Calculated properties

Co2PdNi9 [P4/mmm] by r²SCAN => computed electronic band gap 0.00 eV